YCo₃Ni₂ in P6/mmm
functional: r²SCAN+DMFT at 600 K with a fixed double counting, paramagnetic, from the conductivity under 0.5 eV
DMFT plasma frequency from the optical conductivity below 0.5 eV: 5.07 eV

Tb₂Fe₃Al in R-3m
functional: r²SCAN+DMFT at 600 K with a fixed double counting, paramagnetic, from the conductivity under 0.5 eV
DMFT plasma frequency from the optical conductivity below 0.5 eV: 4.26 eV

Tb₃Co₂Ge₃ in Cmcm
functional: r²SCAN+DMFT at 600 K with a fixed double counting, paramagnetic, from the conductivity under 0.5 eV
DMFT plasma frequency from the optical conductivity below 0.5 eV: 2.96 eV

Fe₃Co₄Si in I4/mmm
functional: r²SCAN+DMFT at 600 K with a fixed double counting, paramagnetic, from the conductivity under 0.5 eV
DMFT plasma frequency from the optical conductivity below 0.5 eV: 4.05 eV

ZrMoN in P4/nmm
functional: r²SCAN+DMFT at 600 K with no U on the anions, paramagnetic, from the conductivity under 0.5 eV
DMFT plasma frequency from the optical conductivity below 0.5 eV: 5.13 eV

Ti₈N₅ in R-3m, double counting: following, bands: r2scan, kelvin: 600, wavelength: 5000
functional: r²SCAN+DMFT at 600 K with no U on the anions, paramagnetic, from the conductivity under 0.5 eV
DMFT plasma frequency from the optical conductivity below 0.5 eV: 3.88 eV

Cu2Sb-type MnAlGe in P4/nmm
functional: r²SCAN+DMFT at 600 K with a fixed double counting, paramagnetic, from the conductivity under 0.5 eV
DMFT plasma frequency from the optical conductivity below 0.5 eV: 2.74 eV

Fe3Al2Ge in P63/mmc
functional: r²SCAN+DMFT at 600 K with a fixed double counting, paramagnetic, from the conductivity under 0.5 eV
DMFT plasma frequency from the optical conductivity below 0.5 eV: 3.71 eV

B2 FeCo
functional: r²SCAN+DMFT at 600 K with a fixed double counting, paramagnetic, from the conductivity under 0.5 eV
DMFT plasma frequency from the optical conductivity below 0.5 eV: 5.19 eV

Zr₂MnB₂ in P4/mbm
functional: r²SCAN+DMFT at 600 K with a fixed double counting, paramagnetic, from the conductivity under 0.5 eV
DMFT plasma frequency from the optical conductivity below 0.5 eV: 3.68 eV

Zr₂V₃Fe in R-3m
functional: r²SCAN+DMFT at 600 K with a fixed double counting, paramagnetic, from the conductivity under 0.5 eV
DMFT plasma frequency from the optical conductivity below 0.5 eV: 4.25 eV

InWO₄ in P2/c, double counting: following, bands: r2scan, kelvin: 600, wavelength: 633
functional: r²SCAN+DMFT at 600 K with no U on the anions, paramagnetic, from the conductivity under 0.5 eV
DMFT plasma frequency from the optical conductivity below 0.5 eV: 2.56 eV

MnPdGe in P-62m, double counting: fixed, kelvin: 600, wavelength: 633
functional: r²SCAN+DMFT at 600 K with a fixed double counting, paramagnetic, from the conductivity under 0.5 eV
DMFT plasma frequency from the optical conductivity below 0.5 eV: 3.79 eV

ScTi₃N₄ in R-3m, double counting: following, bands: r2scan, kelvin: 600, wavelength: 5000
functional: r²SCAN+DMFT at 600 K with no U on the anions, paramagnetic, from the conductivity under 0.5 eV
DMFT plasma frequency from the optical conductivity below 0.5 eV: 5.99 eV

MnFeSi₂ in P2₁
functional: r²SCAN+DMFT at 600 K with a fixed double counting, paramagnetic, from the conductivity under 0.5 eV
DMFT plasma frequency from the optical conductivity below 0.5 eV: 2.70 eV

Dy₂Cr₂Fe₁₂Al₃ in R-3m
functional: r²SCAN+DMFT at 600 K with a fixed double counting, paramagnetic, from the conductivity under 0.5 eV
DMFT plasma frequency from the optical conductivity below 0.5 eV: 3.80 eV

FeCoSi in Pnma
functional: r²SCAN+DMFT at 600 K with a fixed double counting, paramagnetic, from the conductivity under 0.5 eV
DMFT plasma frequency from the optical conductivity below 0.5 eV: 3.83 eV

CaLaCr₂O₆ in Pmn2₁
functional: r²SCAN+DMFT at 600 K with no U on the anions, paramagnetic, from the conductivity under 0.5 eV
remark: as a metal, which may be false
DMFT plasma frequency from the optical conductivity below 0.5 eV: 1.58 eV

ThCo₂Ga₃ in P6/mmm, double counting: fixed, kelvin: 600, wavelength: 633
functional: r²SCAN+DMFT at 600 K with a fixed double counting, paramagnetic, from the conductivity under 0.5 eV
DMFT plasma frequency from the optical conductivity below 0.5 eV: 4.01 eV

Fe₄AlGe in P3m1, double counting: fixed, bands: r2scan, kelvin: 600, wavelength: 5000
functional: r²SCAN+DMFT at 600 K with a fixed double counting, paramagnetic, from the conductivity under 0.5 eV
DMFT plasma frequency from the optical conductivity below 0.5 eV: 3.47 eV

Mg₂Mn₃Al in P6₃/mmc, double counting: fixed, bands: r2scan, kelvin: 600, wavelength: 5000
functional: r²SCAN+DMFT at 600 K with a fixed double counting, paramagnetic, from the conductivity under 0.5 eV
DMFT plasma frequency from the optical conductivity below 0.5 eV: 3.95 eV

MnFe₃Si₄ in R3
functional: r²SCAN+DMFT at 600 K with a fixed double counting, paramagnetic, from the conductivity under 0.5 eV
DMFT plasma frequency from the optical conductivity below 0.5 eV: 2.42 eV

ZrMn₆Ga₂Sn₄ in P6/mmm, double counting: fixed, bands: r2scan, kelvin: 600, wavelength: 5000
functional: r²SCAN+DMFT at 600 K with a fixed double counting, paramagnetic, from the conductivity under 0.5 eV
DMFT plasma frequency from the optical conductivity below 0.5 eV: 3.31 eV

Al2VO5 in Cmcm
functional: r²SCAN+DMFT at 600 K with no U on the anions, paramagnetic, from the conductivity under 0.5 eV
remark: as a metal, which may be false
DMFT plasma frequency from the optical conductivity below 0.5 eV: 0.49 eV